{"formula": "AlSiO3", "case": "film with its surfaces parallel to the (10-10) planes, approximately 8 Å thick, indexed in the ordered unit cell, with Te on the outermost O sites", "xc": "HSE", "ionisation energy [eV]": 3.98}
{"formula": "Ag2HgGeSe4 (1 0 0) surface", "sg": "I-42m, #121", "case": "film thickness 5.9 Å", "xc": "optPBE-vdW", "ionisation energy [eV]": 5.81}
{"formula": "BaAgInP2 (1 1 0) surface", "sg": "C2/m, #12", "case": "film thickness 8.1 Å", "xc": "r2SCAN+D4", "ionisation energy [eV]": 3.44}
{"formula": "Rb2PdN2O4Cl2 (0 0 1) surface", "sg": "Cmce, #64", "case": "film thickness 11.6 Å", "xc": "GGA-PBEsol", "ionisation energy [eV]": 5.99}
{"formula": "Li2NiO2 (0001) surface", "sg": "P-3m1, #164", "case": "film thickness 14.8 Å", "xc": "LDA+U+SOC", "ionisation energy [eV]": 3.58}
{"formula": "YScInN3", "sg": "Pmmn", "case": "(010) surface, 9.4 Å film", "xc": "SCAN+rVV10", "ionisation energy [eV]": 4.00}
{"formula": "CsGaH4", "sg": "Pnma", "case": "(100) surface, 4.9 Å film", "xc": "GGA-PBEsol", "ionisation energy [eV]": 6.24}
{"formula": "ZnGeN2 (11-20) surface", "sg": "R3m, #160", "case": "film thickness 6.4 Å", "xc": "GGA-PBEsol", "ionisation energy [eV]": 5.67}